DFT results

Al₃GaP₄ (P4̄3m, no. 215)
functional: HSE06@PBE
calculated band gap: 2.31 eV

Ga₃InTe₄ (P3m1, no. 156), +2% uniaxial strain along [1-100]
functional: PBE+D3(BJ)
remark: doubtful: the gap is so narrow that the bands may be crossed or inverted
calculated band gap: 0.09 eV

β-Ge3N4 (P63/m)
functional: HSE06@PBE
calculated band gap: 3.60 eV

kalsilite (KAlSiO4) (P63), -1% biaxial strain in the (11-20) plane
functional: DFT-PBEsol
calculated band gap: 4.54 eV

BiO₆Pb₂Ta (Fm3̄m, no. 225)
functional: HSE06@PBE
calculated band gap: 1.61 eV

cubic perovskite CaFeO₃
functional: PW91
calculated band gap: 0.00 eV

SnSi7Ge8 (Cm)
functional: DFT-r2SCAN
calculated band gap: 0.59 eV

HLiO (P4/nmm, no. 129), -2.4% uniaxial strain along [110], other dimensions held
functional: GW (G0W0@PBE)
calculated band gap: 7.50 eV